Formula & Symmetry & System & experimental value & Functional & Result \\
\hline
monoclinic SiTeS & C2/m & temperature: 300 & - & Boltzmann equation in PET-MAD, on a structure that the potential relaxed and DFT didn't & mean lattice thermal conductivity at 300 K by the Boltzmann equation in a learned potential 1.77 W/(m K); lattice thermal conductivity in its best direction at 300 K by the Boltzmann equation in a learned potential 4.54 W/(m K); lattice thermal conductivity in its worst direction at 300 K by the Boltzmann equation in a learned potential 0.36 W/(m K); ratio of the best direction's lattice thermal conductivity to the worst's at 300 K by the Boltzmann equation in a learned potential 12.44; mean lattice thermal conductivity with one isotope of each element at 300 K by the Boltzmann equation in a learned potential 1.87 W/(m K); mean width of the phonons, as a share of their frequency, at 300 K by the Boltzmann equation in a learned potential 3.93 % \\
orthorhombic PbThTeO$_{6}$ & P2$_{1}$2$_{1}$2$_{1}$ & - & - & DFT (PBEsol) & formation energy -2.02 eV/atom \\
hexagonal TaMoAs$_{2}$(11-21) surface & P-6m2 & - & - & r2SCAN meta-GGA & work function 4.46 eV \\
BePt4S5 & P-4m2 & - & - & r2SCAN meta-GGA & bulk modulus 132 GPa \\
rhombohedral Pd$_{2}$Te$_{3}$ & R-3m & - & - & Eliashberg theory (on r²SCAN's linear response, with PBEsol's spin-orbit correction) & product of λ and the phonons' mean square energy in r2SCAN, with any correction for spin-orbit coupling 62 meV²; logarithmic mean energy of the phonons that couple 8.7 meV \\
hexagonal GeTe & P6$_{3}$mc & no spin & GeTe (R3m): density = 6.14 g/cm³, cohesive energy = 589 kJ/mol (heats of formation) & r²SCAN+rVV10 & density 5.69 g/cm³; cohesive energy 3.28 eV/atom; states at Fermi level 0.07 per eV per atom \\
orthorhombic Ba$_{2}$PdO$_{3}$ & Immm & - & - & r²SCAN+rVV10 & formation energy -2.26 eV/atom \\
tetragonal Cu$_{4}$MgNb$_{2}$Te$_{8}$ & I-4m2 & - & - & r2SCAN meta-GGA & formation energy -0.41 eV/atom \\
hexagonal MnSe & P6$_{3}$/mmc & - & - & r2SCAN meta-GGA & mean linear thermal expansion at 300 K in the full quasi-harmonic approximation by r2SCAN 17.9 10⁻⁶/K; share of the positive part of the expansion at 300 K that modes with a negative Grüneisen parameter cancel, by r2SCAN 0.00 % \\
OsIr3Al4 & P4/mmm & (110) surface & - & r2SCAN meta-GGA & surface energy 2.47 J/m2 \\
cubic Lu$_{3}$Sc$_{4}$MgIr$_{8}$ & Pm-3m & - & - & DFT (PBEsol) & phonon-limited resistivity at 300 K along the best direction, with spin-orbit coupling 3.31 μΩ cm; ratio of the highest to the lowest resistivity by direction, with spin-orbit coupling 1.00; phonon-limited resistivity at 77 K by Ziman's formula, with spin-orbit coupling 0.57 μΩ cm; rise of the phonon-limited resistivity with temperature at 300 K, with spin-orbit coupling 0.360 % per K; Drude lifetime of the electrons at 300 K, with spin-orbit coupling 81.3 fs; plasma energy in PBEsol, with spin-orbit coupling 4.26 eV \\
monoclinic MnFeNi$_{2}$B$_{4}$(210) surface & Pm & - & - & r2SCAN meta-GGA & surface energy 1.93 J/m2 \\
monoclinic ordered Mg$_{0.5}$Hg$_{0.25}$Zn$_{0.25}$Sb & Pc & - & - & r2SCAN meta-GGA & shear modulus 21 GPa; Young's modulus 53 GPa \\
orthorhombic Sc$_{2}$S$_{3}$ & Immm & - & Sc2S3 (Fddd): band gap = 2.8 eV & HSE06 hybrid DFT & theoretical band gap 2.01 eV \\
tetragonal AcOI & P4/nmm & - & - & r²SCAN+rVV10 & bulk modulus 30 GPa \\
L12 Mn$_{3}$Sb & Pm-3m & - & - & r2SCAN meta-GGA & shear modulus 43 GPa; Young's modulus 106 GPa \\